compound  space group  case  functional  remark  result
wurtzite AlN with 33.3% In on the cation sublattice  -  (0001) film, ε_xx = ε_yy = -1%, single SQS cell (Al32In16N48), lowest unconstrained switching pathway found, 48 f.u. switched  GGA-PBEsol  not checked against measurements  activation barrier for ferroelectric switching 96.1 meV per formula unit
InGaZnO4 (amorphous, low density, 5.24 g/cm³)  -  O atom (bonded to 2 Ga and 1 Zn at 1.84 to 1.92 Å), pristine structure from quench run 6  r²SCAN  such values missed their lab check; a learned potential made the glass  nuclear quadrupole coupling constant C_Q of ¹⁷O 4.37 MHz; quadrupole asymmetry parameter η 0.30
As substituting for one Ru atom 0.8 Å beneath the stepped Ru(10-15) surface  -  -  BEEF-vdW on rescaled rev-vdW-DF2 geometries  the same calculation in rev-vdW-DF2 missed its lab check on pure metals  E_subst for As replacing Ru, with μ(As) = E(AsH3, gas) − (3/2)E(H2, gas) and μ(Ru) = E(solid Ru) per atom -1.79 eV; segregation energy relative to the equivalent site 3.9 Å below the surface (negative if this site is favored) -1.83 eV
gaseous ReOBr⁺  -  quartet, cation of: bromooxorhenium  ωB97X-D3(BJ)  -  r(Re-O) 1.647 Å; r(Re-Br) 2.301 Å; Br–Re–O angle 130 deg
aqueous cleavage of the Si-O bond of Si(OSiH3)F2-OSiH3 (a cluster model of SiO2) by water (helped by NH4⁺)  -  with 3 extra explicit water molecules and 1 M etchant, via an associative route  LC-ωPBE-D3(BJ)/SMD//B3LYP-D4  this method missed its lab check  free energy of activation ΔG_act (25 °C, max. rise from reactants or any prior minimum) 58.7 kJ/mol; log10 of the pseudo-first-order Eyring rate constant per bond in s⁻¹ at 25 °C and 1 mol/L etchant 2.5
He–Au pair (neutral atoms, isolated)  -  ΔE = E_pair − ΣE_atom, lowest electronic state identified  scalar-relativistic PBE0  not checked against measurements  interatomic potential at 1.4 Å 3.285 eV; interatomic potential at 1.5 Å 2.243 eV; interatomic potential at 1.6 Å 1.585 eV; interatomic potential at 1.8 Å 0.860 eV; interatomic potential at 2 Å 0.493 eV; interatomic potential at 2.2 Å 0.283 eV
α-quartz silica  -  vacancy–vacancy defect pair (v_O–v_O), charge -1, spin 1/2, about C2 symmetry, nucleus: O with 2 Si at 1.59 to 1.66 Å, 3.27 Å from the atom with the most spin, mean of 2 alike  DD-PBE0 on HSE06 geometries  -  ¹⁷O A_iso -14.6 MHz; axial component of the ¹⁷O hyperfine tensor, (A∥ − A_iso)/2 -1.17 MHz; eQV_zz/h at the ¹⁷O nucleus -5.63 MHz; net unpaired spin inside the atomic Voronoi polyhedron 0.008 electrons
bare W(110)  -  reaction HfCl4 → HfCl4* (between the inhibitors) at a full inhibitor layer of (dimethylamino)trimethylsilane (bound by SiMe3(NMe2) → SiC5H14N* + ½ H2; 2.0 per nm²), 1.48 nm² cell, gas at 10 Pa  transition-state theory on optB88-vdW//r²SCAN+rVV10  not checked against measurements; from a constrained structure, not a true saddle; the inhibitors move aside, over an unknown barrier; the top may be a constrained point on the way into the layer; with estimated vibrations  Arrhenius activation energy of the surface reaction starting from the adsorbed state at 250 °C 0.52 eV; decadic logarithm of the rate coefficient in s⁻¹ for reaction out of the adsorbed state at 250 °C 7.1; log10(k_rev/s⁻¹) at 250 °C -1.1; log10 of the reaction probability per impingement at T = 250 °C -5.5
reactant complex of the gas-phase protolysis Si(CH3)3(N(CH3)2) + HCl → SiCl(CH3)3 + HN(CH3)2  -  total electron spin 0  PBE0-D3(BJ)//ωB97X-D3(BJ)  not checked against measurements  ΔH_298 with respect to the isolated reactants -59.1 kJ/mol
gallium nitride  -  Si–vacancy defect pair (Si_Ga–v_N), μ_tot(q = +2) = 0 μB, μ_tot(q = +1) = 1 μB  HISS  the pair isn't bound at some charges; this method missed its lab check  (2+/+) defect level above the top of the valence band 2.74 eV; (2+/+) defect level below the bottom of the conduction band 1.32 eV
substitutional defect Pt_Te in an unsupported 2H-MoTe2 sheet one monolayer thick  -  -  HSE  a hybrid suits the metal reservoir poorly; not checked against measurements  formation energy when neutral (from fcc Pt and solid Te) 2.20 eV
clean Cu(111) surface  -  reaction Hf(NMe2)4 → C8H23HfN4* + H* (by C-H scission; Hf(NMe2)4 = tetrakis(dimethylamido)hafnium) at a full inhibitor layer of benzotriazole (bound by benzotriazole → C6H4N3* + ½ H2; 4.7 per nm²), less one molecule per cell,, 1.48 nm² supercell, gas pressure 10 Pa  transition-state theory on r²SCAN+rVV10  not checked against measurements; the inhibitors move aside, over an unknown barrier; with estimated vibrations  Arrhenius activation energy of the surface reaction starting from the adsorbed state at 250 °C 1.49 eV; log10 of the first-order pre-exponential factor for reaction of the adsorbed species in s⁻¹ at 250 °C 9.9; decadic logarithm of the rate coefficient in s⁻¹ for reaction out of the adsorbed state at 250 °C -4.4; log10(k_rev/s⁻¹) at 250 °C 1.1; log10 of the reaction probability per impingement at T = 250 °C -18.3
gas-phase reaction Zn(iPr-amd)(C2H5) → ZnH(iPr-amd) + C2H4  -  iPr-amd: N,N'-diisopropylacetamidinate  transition-state theory on ωB97M-V//PBE0-D3(BJ) with Lindemann falloff  this method missed its lab check on main-group rates  log10 of the pressure-dependent rate constant in s⁻¹ at 300 °C and 100 Pa of N2 -5.0
AsGaIn≡As• centre near the interface of Al2O3 on As-terminated In0.5Ga0.5As(001)  -  1.3 Å into the In0.5Ga0.5As from interface 1, the upper As-terminated (001) face of In0.5Ga0.5As against Al2O3, total charge +1, reaction: As-H + H on an anion → bare As + H2  r²SCAN  one path at one site in one model; a lower spin state wasn't relaxed; not checked against measurements  reverse energy barrier 1.27 eV
atomic H adsorbed on Ru/Si-terminated RuSi(110) (CsCl structure)  -  slab cell with a surface area of 0.97 nm²  rev-vdW-DF2  not checked against measurements; the surface itself rearranges  E_f per adsorbate at 20.6 nm⁻² (average, referenced to H2(g)) -0.03 eV; E_f per adsorbate at 23.7 nm⁻² (average, referenced to H2(g)) 0.02 eV
wurtzite AlN with 33.3% Y on the cation sublattice  -  (0001)-oriented film at -3% biaxial strain, single Al32Y16N48 special quasirandom structure, monodomain  DFT-LDA  not checked against measurements  stress-form piezoelectric constant (e33) 1.47 C/m2; stress-form piezoelectric constant (e31) -0.98 C/m2; stress-form piezoelectric constant (e15) -0.81 C/m2; effective thin-film piezoelectric coefficient e31,f -1.73 C/m2
surface reaction SiH2Cl_ads → SiHCl_ads + H_ads on NiSi(111), Ni/Si termination  -  -  harmonic transition-state theory on rev-vdW-DF2  this method missed its lab check on barriers  log10 of the forward rate coefficient in s⁻¹ at 200 °C 8.2; log10 of the forward rate coefficient in s⁻¹ at 300 °C 8.9; log10 of the forward rate coefficient in s⁻¹ at 400 °C 9.5; base-10 logarithm of the per-site reverse rate constant in s⁻¹ at 300 °C and unit coverages 4.9
amorphous form of Ga2O3  -  13 O atoms (those within 4 Å of the defect) at an O vacancy holding one H (charge +1; as H on metal; the missing O was bonded to 3 Ga; nearest metals Ga at 1.7 Å, Ga at 1.8 Å, Ga at 2.4 Å, Ga at 3.0 Å and Ga at 3.1 Å)  r²SCAN  not checked against measurements; a learned potential made the glass; includes a lasting rearrangement of the glass; without the cell's charged background, about 0.2 eV higher per unit of positive charge  average O 1s XPS binding-energy shift (initial-state approximation, referenced to the same atoms without the defect) 0.12 eV
a free-standing (010) film of 4 cation layers cut from non-polar orthorhombic (Pbcn) ZrO2  -  indexed on a 5.0 × 5.6 × 5.2 Å cell, bare  r²SCAN+rVV10  not checked against measurements  energy of the parent bulk crystal relative to the bulk monoclinic (P21/c) phase 142.5 meV per cation
CaO (halite structure)  -  stress-free, space group Fm-3m  r²SCAN+rVV10  not checked against measurements  average distance from Ca to its bonded neighbors 2.388 Å; shortest Ca–ligand distance 2.388 Å; Ca effective coordination number 6; max. Ca displacement from ideal site 0.00 Å; max. O displacement from ideal site 0.00 Å
CoAl  Pm-3m  free-standing 0.84 nm diameter [111] nanowire, 24 atoms per repeat, as Al12Co12  GGA-PBEsol  -  max. site magnetic moment 0.69 Bohr magnetons; lowest signed atom-resolved magnetic moment (positive along the largest moment) -0.02 Bohr magnetons; summed site magnetic moments Σm_i per 24-atom cell 5.98 Bohr magnetons
indium phosphide  F-43m, No. 216  Tl_In at the ISF on the (111) plane, charge state 0  r²SCAN (VASP)  not checked against measurements; no larger than its uncertainty  change in the fault energy per 1% of sites (of the In sites, estimated for a dilute random solution) 0.2 mJ/m²
Al2Ti  Cmmm, No. 65  N interstitial, cell chosen so that a < b  RPBE  not checked against measurements  formation energy above that of the most favorable N site, at the Al-rich extreme where the formation energy of a native defect falls to zero 0.00 eV; formation energy above that of the most favorable N site, at the Ti-rich extreme where the formation energy of a native defect falls to zero 0.00 eV; formation energy relative to the most stable N site, at the midpoint of the chemical potential range 0.00 eV
substitutional fluorine impurity (F_O) in an amorphous oxide of Ga and Zn in the atomic ratio 1:5  -  O site with Ga–O = 1.87 Å and Zn–O = 2.02, 2.03, 2.12 Å before defect formation, E_F = E_CBM, chemical potentials from ½F2 and ½O2  r²SCAN  a learned potential made the glass; not checked against measurements; one site in one model  formation energy of the defect in the +1 charge state -0.69 eV
the reaction BO* → B* + O* on Si-terminated tetragonal MoSi2(112)  -  -  harmonic transition-state theory on r²SCAN+rVV10//rev-vdW-DF2  the same calculation in rev-vdW-DF2 missed its lab check on barriers; the surface itself rearranges; an adsorbed atom has sunk below the surface; a lower path, on which other bonds change too, may exist  base-10 logarithm of the per-site reverse rate constant in s⁻¹ at 300 °C and unit coverages -0.4
asymmetric 48.9° grain boundary (1 -4 0)/(-10 -2 7) (Σ51) in L12 Al3Lu  -  -  r²SCAN  not checked against measurements  E_GB 1.04 J m⁻²
amorphous In-Ga-Zn oxide (In:Ga:Zn = 1:1:4)  -  Zn atom (bonded to 4 O; 3.73 Å from the defect) at an O vacancy holding one H (charge -1; as H on metal; the missing O was bonded to 4 Zn; nearest metals Zn at 1.5 Å, Zn at 1.7 Å, In at 2.1 Å, Zn at 2.7 Å and Zn at 3.3 Å)  HSE06 on r²SCAN geometries  such values missed their lab check; a learned potential made the glass; it may ionize in a larger cell; metals trap two of the electrons, and in HSE06 such forms are almost never as stable as charge +1  C_Q (e²qQ/h) of ⁶⁷Zn -21.7 MHz
the reaction Ta(CH3)3Cl2(g) + 2 SiH3N(CH3)2(g) → TaSi2(s) + 2 CH3NCH2(g) + 3/2 H2(g) + 3 CH4(g) + 2 HCl(g)  -  -  ωB97M(2) with measured sublimation enthalpies and rev-vdW-DF2's formation energy of the solid  the same calculation in ωB97M-V missed its lab check  enthalpy change of the reaction at 298 K 0.26 eV
N_O in amorphous In-Ga-Zn-O (In:Ga:Zn = 3:1:2)  -  at an O site with original In–O bond lengths of 2.08, 2.16, 2.20 and 2.28 Å  HISS  a learned potential made the glass; not checked against measurements, and a related check on crystals missed; a single hole may be bound too weakly; one site in one model  effective two-electron correlation energy (U_eff) 0.31 eV
ZrAl  Cmcm, No. 63  Zr-rich by 0.2 at.%  RPBE + transition-state theory with r²SCAN vibrations  the same calculation in r2SCAN missed its lab check on diffusion in compounds; a lower path may exist  Arrhenius activation energy of the b-axis net-transport diffusion coefficient (not the tracer one) of Al at 300 °C 3.17 eV; log₁₀(D_b / cm² s⁻¹) for net Al transport at 100 °C (non-tracer) -46.3; log₁₀(D_b / cm² s⁻¹) for net Al transport at 300 °C (non-tracer) -31.4; log₁₀(D_b / cm² s⁻¹) for net Al transport at 400 °C (non-tracer) -27.2
aqueous cleavage of the Si-H bond of SiH-H on an edge of a ten-atom cage cut from silicon and capped with H, as on a (100) face (a cluster model of silicon) by HF2⁻  -  with 3 extra explicit water molecules and 1 M etchant, via an associative route  ωB97M-V/C-PCM//B3LYP-D4  this method missed its lab check; a structure keeps a stray imaginary mode; the vibrations don't confirm a saddle  ΔG_TS1 relative to the sum of the isolated reactants (Si–F bond making, T = 25 °C) 103.8 kJ/mol
amorphous oxide with a metal composition of In:Ga:Zn = 1:2:1  -  H atom (no metal; nearest O at 2.42 and 2.93 Å; H at 0.748 Å) at an O vacancy holding two H (charge +1; as H2; the missing O was bonded to 1 In, 1 Ga and 1 Zn; nearest metals Ga at 2.0 Å, Zn at 2.0 Å, In at 2.9 Å, Ga at 3.1 Å and Ga at 3.2 Å)  LAK on r²SCAN geometries  not checked against measurements; a learned potential made the glass; this form is never the stable one in HSE06  isotropic ¹H HFCC 4.8 MHz; smallest-magnitude eigenvalue of the ¹H hyperfine matrix -1.2 MHz; ¹H HFCC (intermediate-magnitude principal component) 1.8 MHz; largest-magnitude principal value of the ¹H hyperfine tensor 13.7 MHz